Calculated properties

MgCN2 (R-3m) was studied in BSE on r2SCAN, where its linear dichroism at the C 1s absorption edge equals 21.80 Mb and its Bethe-Salpeter exciton binding energy E_b of the first C 1s absorption peak equals 4.2 eV.
lithium borocarbide (P63/mmc) was studied in BSE on r2SCAN, where its linear dichroism at the C 1s absorption edge equals 4.20 Mb and its Bethe-Salpeter exciton binding energy E_b of the first C 1s absorption peak equals -0.2 eV.
Pr2CF2 (P-3m1) was studied in BSE on r2SCAN, where its linear dichroism at the C 1s absorption edge equals 1.37 Mb and its Bethe-Salpeter exciton binding energy E_b of the first C 1s absorption peak equals -2.4 eV.